Calculated properties

Pb₅S₃Se₃Sn in #25, N-on-S substitution (site 1 of 3), site fraction 1/12 by HSE06 hybrid DFT (remark: doubtful) -> substitution energy 4.04 eV
Sr2Pt3GaSi4 in C222, Ge substituting for Si (site 1 of 3), 1 in 12 by DFT (PBEsol) -> substitution energy 0.41 eV
S₂Sn₃Te₂ in #2, Se-on-Te substitution, site fraction 1/10 by rev-vdW-DF2 (remark: doubtful: it includes the strain energy of another functional's geometry) -> substitution energy -0.17 eV
AgCl₂Li in #122, S-on-Cl substitution, site fraction 1/16 by PET-OMat-S (machine-learned potential) -> substitution energy 2.28 eV
ordered GaTe₀.₂₅Se₀.₇₅ in #31, Bi-on-Te substitution, site fraction 1/4 by HSE06+D3(BJ) (remark: doubtful: it includes the strain energy of another functional's geometry) -> substitution energy 1.70 eV
Ni3Si in Pm-3m, Be substituting for Ni, 1 in 24 by PET-OMat-S (machine-learned potential) -> substitution energy -0.18 eV
Al₁₂Co₇ in #2, Ga-on-Al substitution (site 4 of 6), site fraction 1/24 by DFT (PBEsol) -> substitution energy 0.21 eV
CsKPdH4 in I-4m2, Sr substituting for Cs, 1 in 4 by MACE-MPA-0 (machine-learned potential) -> substitution energy -1.34 eV
AsB₅Ga₂N₆ in #8, Cd-on-Ga substitution (3-fold site), site fraction 1/6 by r2SCAN meta-GGA (remark: doubtful) -> substitution energy 2.60 eV
Fr2CdSe2 in Ibam, Ga substituting for Cd, 1 in 6 by DFT (PBEsol) -> substitution energy 0.82 eV
B1 SSc, Bi-on-Sc substitution, site fraction 1/27 by DFT (PBEsol) (remark: doubtful) -> substitution energy 5.49 eV
MgPb₃Sn₂Te₆ in #2, Sb-on-Te substitution (next to 3 Pb and 3 Sn), site fraction 1/18 by r2SCAN meta-GGA -> substitution energy 1.07 eV